| compound | system | functional | remark | initial-state In 1s binding-energy shift (relative to its element's mean in the defect-free film) [eV] | initial-state In 1s binding-energy shift (relative to the same atom without the defect) [eV] |
|---|---|---|---|---|---|
| InGaZnO4 quenched into the amorphous state at 270 K ps⁻¹ | In atom (bonded to 5 O; 2.57 Å from the defect) at interstitial H (charge +1; as a hydroxyl; nearest metals In at 2.6 Å, In at 2.7 Å, In at 2.8 Å, Ga at 2.8 Å and Zn at 2.9 Å) | DFT-r2SCAN | not checked against measurements; a learned potential made the glass; includes a lasting rearrangement of the glass; without the cell's charged background, about 0.2 eV higher per unit of positive charge; with the core hole its sign may differ | 0.42 | 0.20 |
| amorphous ternary oxide containing indium and gallium in a mole ratio of 1 to 1 | In atom (bonded to 5 O and 1 H; to 6 O without the defect; 2.02 Å from the defect) at an O vacancy holding one H (charge -1; as H on metal; the missing O was bonded to 3 In and 1 Ga; nearest metals In at 2.0 Å, Ga at 2.1 Å, In at 2.2 Å, In at 2.4 Å and Ga at 3.2 Å) | DFT-r2SCAN | not checked against measurements; a learned potential made the glass; it may ionize in a larger cell; metals trap two of the electrons, and in HSE06 such forms are almost never as stable as charge +1; without the cell's charged background, about 0.2 eV higher per unit of positive charge; with the core hole its sign may differ | 0.54 | 0.36 |
| amorphous ternary oxide containing indium and gallium in a mole ratio of 3 to 1 | In atom (bonded to 6 O and 1 H; to 6 O without the defect; 1.91 Å from the defect) at interstitial H (charge -1; as H on metal; nearest metals In at 1.8 Å, In at 1.9 Å, Ga at 2.8 Å, Ga at 3.0 Å and Ga at 3.7 Å) | DFT-r2SCAN | not checked against measurements; a learned potential made the glass; usually not the lowest form at this charge; without the cell's charged background, about 0.2 eV higher per unit of positive charge; with the core hole its sign may differ | -0.03 | 0.18 |
| amorphous InGaZnO_x (In/Ga/Zn molar ratio 3/1/2) | In atom (bonded to 4 O; to 5 O without the defect; 3.61 Å from the defect) at interstitial H (charge -1; as a hydroxyl; nearest metals Zn at 2.5 Å, Ga at 2.9 Å, In at 2.9 Å, Ga at 2.9 Å and In at 3.0 Å) | DFT-r2SCAN | not checked against measurements; a learned potential made the glass; it may ionize in a larger cell; metals trap two of the electrons, and in HSE06 such forms are almost never as stable as charge +1; without the cell's charged background, about 0.2 eV higher per unit of positive charge; with the core hole its sign may differ | 0.01 | 0.08 |
| amorphous ternary oxide containing indium and zinc in a mole ratio of 5 to 1 | In atom (with a share of the trapped electrons; neighbours O at 2.09, 2.24, 2.30, 2.35 and 2.61 Å; nearest metal In at 2.83 Å; 2.66 Å from the defect) at interstitial H (charge -1; as a hydroxyl; nearest metals In at 2.4 Å, In at 2.7 Å, In at 2.7 Å, In at 2.7 Å and In at 2.8 Å) | DFT-r2SCAN | not checked against measurements; a learned potential made the glass; it may ionize in a larger cell; metals trap two of the electrons, and in HSE06 such forms are almost never as stable as charge +1; without the cell's charged background, about 0.2 eV higher per unit of positive charge; with the core hole its sign may differ | 0.35 | 0.10 |
| amorphous InGaZnO_x (In/Ga/Zn molar ratio 10/1/1) | In atom (bonded to 5 O; 3.47 Å from the defect) (the lower in shift of 2 such) at interstitial H (charge -1; as a hydroxyl; nearest metals Zn at 2.5 Å, In at 2.6 Å, In at 2.6 Å, In at 3.0 Å and In at 3.3 Å) | DFT-r2SCAN | not checked against measurements; a learned potential made the glass; it may ionize in a larger cell; metals trap two of the electrons, and in HSE06 such forms are almost never as stable as charge +1; without the cell's charged background, about 0.2 eV higher per unit of positive charge; with the core hole its sign may differ | -0.17 | 0.00 |
| amorphous InGaZnO_x (In/Ga/Zn molar ratio 4/2/3) | In atom (bonded to 5 O; 3.93 Å from the defect) at an O vacancy holding one H (charge -1; as H on metal; the missing O was bonded to 1 In, 1 Ga and 2 Zn; nearest metals Ga at 1.7 Å, Zn at 2.1 Å, In at 2.5 Å, Zn at 2.9 Å and Zn at 3.5 Å) | DFT-r2SCAN | not checked against measurements; a learned potential made the glass; it may ionize in a larger cell; metals trap two of the electrons, and in HSE06 such forms are almost never as stable as charge +1; without the cell's charged background, about 0.2 eV higher per unit of positive charge; with the core hole its sign may differ | 0.36 | 0.19 |
| amorphous In-Ga-Zn oxide (In:Ga:Zn = 5:1:3) | In atom (bonded to 5 O; to 6 O without the defect; 2.44 Å from the defect) at an O vacancy (charge +2; the missing O was bonded to 4 In; nearest metals In at 2.2 Å, In at 2.4 Å, In at 2.4 Å, In at 2.4 Å and Zn at 3.6 Å) | DFT-r2SCAN | not checked against measurements; a learned potential made the glass; without the cell's charged background, about 0.2 eV higher per unit of positive charge; with the core hole its sign may differ | 0.15 | 0.22 |
| amorphous InGaZnO_x (In/Ga/Zn molar ratio 2/1/1) | In atom (neighbours O at 2.06, 2.11, 2.12 and 2.24 Å; H at 1.81 Å; nearest metal Ga at 3.04 Å; 1.81 Å from the defect) at an O vacancy holding two H (charge +2; as one H on metal and a hydroxyl; the missing O was bonded to 3 In; nearest metals In at 1.9 Å, In at 2.1 Å, In at 2.3 Å, In at 3.1 Å and Ga at 3.3 Å) | DFT-r2SCAN | not checked against measurements; a learned potential made the glass; without the cell's charged background, about 0.2 eV higher per unit of positive charge; with the core hole its sign may differ | 0.48 | 0.44 |
| amorphous InGaZnO_x (In/Ga/Zn molar ratio 4/1/1) | In atom (bonded to 6 O; 3.17 Å from the defect) at interstitial H (charge -1; as a hydroxyl; nearest metals Ga at 2.4 Å, In at 2.6 Å, In at 2.7 Å, In at 2.8 Å and In at 3.2 Å) | DFT-r2SCAN | not checked against measurements; a learned potential made the glass; metals trap two of the electrons, and in HSE06 such forms are almost never as stable as charge +1; includes a lasting rearrangement of the glass; without the cell's charged background, about 0.2 eV higher per unit of positive charge; with the core hole its sign may differ | 0.42 | 0.07 |